formula  symmetry  method  remark  energy of mixing ΔE_mix (reference states: Sc3Zn4Si2 and Sc3Zn4Sn2, both in space group P-62m) [meV atom⁻¹]
Sc3Zn4SnSi  P-6, No. 174  PBEsol+SOC  doubtful: it includes the strain energy of another functional's geometry  4.211